Simulation summary

Compound & Space group & Case & Functional & Remark & Result \\
\hline
Y$_{3}$Sc$_{3}$In$_{2}$N$_{8}$ & Pm & mercury substitutional on indium (site 1 of 2), 1 out of 4 & DFT-r2SCAN & - & cell length a 6.636 Å; b-axis length 3.341 Å; unit cell dimension c 9.958 Å; average bond length at the dopant site (6 nearest neighbors) 2.487 Å; lattice volume change on a per-atom basis 0.707 % \\
CeMo6S8 & R-3 & Cr substituting for Mo, 1 in 12 & DFT (LDA) & - & substitutional energy 0.28 eV \\
AgCrTiS$_{4}$ & P2/m & neutral vacancy on the titanium sublattice, 28-atom simulation cell & DFT-r2SCAN & - & total spin magnetic moment of the cell 10.01 μ_B; largest local magnetic moment (spin contribution) 2.817 μ_B \\
anti-NiAs-type NbN & - & silicon substitutional on niobium, 1 out of 18 & MACE-MPA-0 (machine-learned potential) & - & substitutional energy 3.87 eV \\
NiZn$_{13}$ & C2/m & - & DFT-PBEsol & - & calculated band gap 0.00 eV \\
PtSeTe & C2/m & (010) surface, 9.9 Å film & DFT-PBEsol & - & workfunction 5.02 eV \\
La$_{5}$ScAs$_{2}$S & Cm & - & SevenNet-l3i5 (machine-learned potential) & doubtful: it relaxed to a cell whose proportions differ from the given one's by over 8% & bulk modulus 44 GPa \\
BaAuGe$_{2}$ & Cmcm & (0 0 1)-oriented surface, 6.7 Å thick film & DFT-PBEsol & - & workfunction 3.61 eV \\
Pb$_{3}$Zn$_{2}$S$_{5}$ & C2/m & - & r²SCAN+rVV10 & - & formation energy -0.68 eV atom⁻¹ \\
HgZn$_{2}$Se$_{3}$ & Cc & - & Stillinger-Weber (force field) & without LO-TO splitting & maximum zone-center phonon frequency (no LO-TO splitting) 324 cm⁻¹ \\
Ag$_{8}$Sn & I4/mmm & (0 0 1)-oriented surface, 8.1 Å thick film & DFT-HSE06 & doubtful & workfunction 4.29 eV \\
Ti$_{2}$NbSn & Ama2 & neutral antisite tin on the titanium sublattice (site 2 of 2), 32-atom simulation cell & DFT-r2SCAN & - & average outward displacement of the defect's nearest neighbors 0.043 Å; largest host-atom relaxation distance 0.158 Å \\
Mg$_{3}$IrGa$_{3}$Ge$_{2}$ & P31m & tin substitutional on germanium, 1 out of 6 & DFT-PBEsol & - & substitutional energy 0.35 eV \\
Ca$_{2}$Ir$_{4}$ZnGa$_{3}$ & P-4m2 & neutral antisite gallium on the iridium sublattice (site 3 of 3), vs. pure elements, 30 atoms/cell & DFT-HSE06 & doubtful: it includes the strain energy of another functional's geometry & formation energy E$_{f}$ 0.64 eV \\
Ni$_{7}$Ge$_{4}$ & P-6m2 & neutral vacancy on the nickel sublattice (site 1 of 4), 33-atom simulation cell & DFT-r2SCAN & - & average outward displacement of the defect's nearest neighbors -0.068 Å; largest host-atom relaxation distance 0.194 Å \\
MgCd$_{3}$S$_{2}$Te$_{2}$ & Cm & (0 1 0)-oriented surface, 8.7 Å thick film & PET-MAD-S 1.6+D3(BJ) (machine-learned potential) & - & γ$_{surf}$ 0.47 J m-2 \\
In2Ga3P2Sb3 & Cm & (010) surface, 4.2 Å film & r²SCAN+D3(BJ)-ATM & - & CBM depth below vacuum 3.61 eV \\
Ga5N2P2Sb & R3m & (11-20) surface, 5.5 Å film & DFT-HSE06 & doubtful: this k-mesh is coarse for a metal & CBM depth below vacuum 4.23 eV \\
Ba2Pd4AuGe3 & P-4m2 & neutral Pd-on-Ge antisite (4-fold site), 30-atom cell & DFT-PBEsol & - & electronic DOS in a window of about ±0.4 eV centered on the Fermi energy 0.510 states/eV per atom \\
Ga$_{2}$Al$_{3}$SbP$_{4}$ & Cm & - & MACE-MPA-0 (machine-learned potential) & - & modulus of rigidity (Hill average) 38.84 GPa; aggregate Young's modulus Y (VRH) 100.5 GPa; highest Gamma-point phonon wavenumber of the calculated cell 412.0 cm⁻¹; formation energy referenced to the Cm phases of Ga$_{2}$Al$_{3}$Sb$_{5}$ and Ga$_{2}$Al$_{3}$P$_{5}$ 12.46 meV per atom; Poisson's ratio (Voigt–Reuss–Hill average) 0.294; empirical Vickers hardness estimate 5.865 GPa \\
Ni$_{2}$AuIn & P4/mmm & neutral antisite indium on the gold sublattice, 32-atom simulation cell & AM05 & doubtful: the average over energy may be far from the value at the Fermi level itself, and can even change the other way & electronic DOS in a window of about ±0.4 eV centered on the Fermi energy 0.461 states/eV per atom \\
Y3Se2S2 & C2/m & - & DFT-r2SCAN & - & electronic DOS in a window of about ±0.2 eV centered on the Fermi energy 0.251 states/eV per atom \\
InSb-IV & Cmcm & phosphorus substitutional on antimony (6-fold site), 1 out of 12 & DFT-PBEsol & doubtful: the cell, or its vacuum, may be too small for this result & average bond length at the dopant site (6 nearest neighbors) 2.902 Å \\
Mg$_{2}$VO$_{4}$ & Fd-3m & - & DFT (LDA) & - & electronic DOS in a window of about ±0.4 eV centered on the Fermi energy 0.378 states/eV per atom; spin polarization around the Fermi energy 97.54 %; largest local magnetic moment (spin contribution) 0.925 μ_B \\